formula, space group, system, method, remark, result
ferroelectric orthorhombic HfO2, -, "N-for-O substitution, on the O site with 3 Hf neighbours at a mean 2.10 Å, net spin 1 μB at charge +2 and 0 μB at charge +1, in a metastable form at charge +1", r2SCAN meta-GGA, "such barriers missed their lab check, and real ones can be far lower", "electron capture barrier E_b (classical, CCD, initial charge state q = +2) 1.60 eV; Marcus activation energy for electron capture by the defect in charge state +2 1.32 eV; nonradiative hole capture barrier in the Marcus approximation, charge state +1 before capture 0.00 eV"
c-In2O3, -, "N-for-O substitution neighboring H at an interstitial site, net spin 1 μB at charge +1 and 0 μB at charge 0, in a metastable form at charge 0", HISS, "one charge is never the lowest (negative U); the host also self-traps holes; such barriers missed their lab check, and real ones can be far lower", "classical barrier for hole capture at charge state 0 (configuration-coordinate diagram) 0.35 eV; nonradiative hole capture barrier in the Marcus approximation, charge state 0 before capture 0.16 eV"
monoclinic ZrO2, P21/c, "Cu on Zr's site, net spin 0 μB at charge -1 and 1 μB at charge -2", DD-r²SCAN, "the spin is unsure; such barriers missed their lab check, and real ones can be far lower", "electron capture barrier E_b (classical, CCD, initial charge state q = -1) 2.27 eV; Marcus activation energy for electron capture by the defect in charge state -1 2.18 eV"
α-GaN, -, "In-for-Ga substitution neighboring H at an interstitial site, net spin 1 μB at charge 0 and 0 μB at charge -1, in a metastable form at charge 0", r2SCAN meta-GGA, "one charge is never the lowest (negative U); the pair isn't bound at some charges; such barriers missed their lab check, and real ones can be far lower", "electron capture barrier E_b (classical, CCD, initial charge state q = 0) 0.01 eV; Marcus activation energy for electron capture by the defect in charge state 0 0.02 eV; nonradiative hole capture barrier in the Marcus approximation, charge state -1 before capture 0.14 eV"
ZrHfO4, No. 7, "oxygen divacancy, on the O site with 2 Hf + 1 Zr neighbours at a mean 2.11 Å and the O site with 2 Hf + 2 Zr neighbours at a mean 2.19 Å, net spin 1 μB at charge -1 and 0 μB at charge -2, in a metastable form at charge -1", DD-r²SCAN, "one charge is never the lowest (negative U); such barriers missed their lab check, and real ones can be far lower", "electron capture barrier E_b (classical, CCD, initial charge state q = -1) 0.04 eV; Marcus activation energy for electron capture by the defect in charge state -1 0.02 eV"
4H-SiC, No. 186, "Be-for-Si substitution neighboring a Cl-for-C substitution, on the hexagonal site of C and the quasi-cubic site of Si, net spin 0 μB at charge +1 and 1 μB at charge 0, in a metastable form at charge +1", HISS, "the carrier moves to other atoms on the way, and a lower barrier may exist; such barriers missed their lab check, and real ones can be far lower", "electron capture barrier E_b (classical, CCD, initial charge state q = +1) 0.08 eV; Marcus activation energy for electron capture by the defect in charge state +1 0.00 eV"
InGaZnO4, P2/m, "N on O's site next to Sn on Ga's site, with its cations ordered, on the O site with 2 Ga + 2 Zn neighbours at a mean 2.03 Å, net spin 1 μB at charge +1 and 0 μB at charge 0, in a metastable form at charge 0", r2SCAN meta-GGA, "such barriers missed their lab check, and real ones can be far lower", "electron capture barrier E_b (classical, CCD, initial charge state q = +1) 0.02 eV; Marcus activation energy for electron capture by the defect in charge state +1 0.06 eV; classical barrier for hole capture at charge state 0 (configuration-coordinate diagram) 0.01 eV; nonradiative hole capture barrier in the Marcus approximation, charge state 0 before capture 0.02 eV"
α-Al2O3, R-3c, "Zn on Al's site next to interstitial H, net spin 2 μB at charge +2 and 1 μB at charge +1", HISS, "it has rearranged away from the named sites; one vibration describes it poorly; such barriers missed their lab check, and real ones can be far lower", classical barrier for hole capture at charge state +1 (configuration-coordinate diagram) 0.13 eV
antiferrodistortive TiSrO3, -, "Pt-for-Ti substitution, net spin 0 μB at charge 0 and 1 μB at charge -1", r2SCAN meta-GGA, "one charge would lose its carrier to a band; depends on the cell's size; may include a distortion of the host itself; such barriers missed their lab check, and real ones can be far lower", classical barrier for hole capture at charge state -1 (configuration-coordinate diagram) 0.63 eV
cassiterite (SnO2), -, "Mg-for-Sn substitution, net spin 3 μB at charge +1 and 2 μB at charge 0", HSE06 hybrid DFT, "the same atoms are lower as another defect; the spin is unsure; such barriers missed their lab check, and real ones can be far lower", classical barrier for hole capture at charge state 0 (configuration-coordinate diagram) 0.09 eV
ZB GaAs, -, "Sn-for-Ga substitution neighboring a Ga vacancy defect, net spin 2 μB at charge 0 and 1 μB at charge -1", DD-r²SCAN, "the carrier changes its orbital on the way; from an extrapolated curve; such barriers missed their lab check, and real ones can be far lower", "electron capture barrier E_b (classical, CCD, initial charge state q = 0) 1.63 eV; classical barrier for hole capture at charge state -1 (configuration-coordinate diagram) 0.18 eV"
alpha-quartz SiO2, -, "B-for-Si substitution neighboring a P-for-Si substitution, net spin 1 μB at charge -1 and 0 μB at charge -2, in a metastable form at charge -2", r2SCAN meta-GGA, "one charge is never the lowest (negative U); the pair isn't bound at some charges; such barriers missed their lab check, and real ones can be far lower", "electron capture barrier E_b (classical, CCD, initial charge state q = -1) 0.16 eV; Marcus activation energy for electron capture by the defect in charge state -1 0.12 eV; nonradiative hole capture barrier in the Marcus approximation, charge state -2 before capture 1.39 eV"
wurtzite AlN, -, "Sb-for-N substitution, net spin 2 μB at charge +2 and 1 μB at charge +1", HISS, "the spin is unsure; from an extrapolated curve; such barriers missed their lab check, and real ones can be far lower", classical barrier for hole capture at charge state +1 (configuration-coordinate diagram) 0.43 eV